Calculations on ScAl4N5 in I-4m2 with MACE-MPA-0 (machine-learned potential) yield a compression modulus of 180 GPa.